Computed values

1. monoclinic Ca2Pt2In (1 0 0) surface (C2/c), 14.5 Å thick film: r2SCAN meta-GGA vacuum work function 3.27 eV
2. tetragonal Fe8Ir (1 1 0) surface (I4/mmm), 12.1 Å thick film: N12 vacuum work function 4.51 eV
3. tetragonal V4Ru4Ni5 (1 0 0) surface (I4/m), 9.2 Å thick film: DFT (PBEsol) vacuum work function 4.34 eV
4. CuZnBi (F-43m), (110) surface, 6.6 Å film: r2SCAN meta-GGA vacuum work function 4.39 eV
5. trigonal BaSi2 (P-3m1), (10-11) surface, 11.6 Å film: DFT (PBEsol) vacuum work function 3.21 eV
6. Ir3Co4 (I4/mmm), (101) surface, 7.9 Å film: DFT (PBEsol) vacuum work function 4.78 eV
7. Y3Sb2S (P-3m1), (11-20) surface, 12.5 Å film: DFT (PBEsol) vacuum work function 3.67 eV
8. tetragonal Pd2InGa (1 1 0) surface (P4/mmm), 10.9 Å thick film: MVS (remark: doubtful: the run may have ended in a false, metastable or unconverged electronic or spin state) vacuum work function 4.62 eV
9. orthorhombic ZrPdSn (1 0 0) surface (Pnma), 13.0 Å thick film: r2SCAN meta-GGA vacuum work function 4.38 eV
10. HfTiC2, film, in (100) orientation,, approximately 10 Å thick, {110} in cubic notation, with niobium replacing the outermost titanium: HSE06 hybrid DFT vacuum work function 3.74 eV
11. monoclinic Sn5Te6 (1 1 0) surface (C2/m), 6.2 Å thick film: r2SCAN meta-GGA vacuum work function 4.64 eV
12. hexagonal Rh2Zn4GeSi (11-20) surface (P-6m2), 6.1 Å thick film: DFT (PBEsol) vacuum work function 4.79 eV
13. orthorhombic nickel monosilicide (0 0 1) surface (Pmmn), 9.4 Å thick film: r²SCAN+rVV10 vacuum work function 4.66 eV; vs expt.: NiSi (Pnma): work function 4.84 eV
14. cubic La2NiGa6 (1 1 1) surface (Fm-3m), 15.3 Å thick film: DFT (PBEsol) vacuum work function 3.96 eV
15. monoclinic Ti2V3C4 (0 0 1) surface (C2/m), 12.7 Å thick film: HISS vacuum work function 3.04 eV
16. tetragonal Co2CuAl3 (1 1 0) surface (P4/mmm), 10.0 Å thick film: DFT (PBEsol) vacuum work function 4.84 eV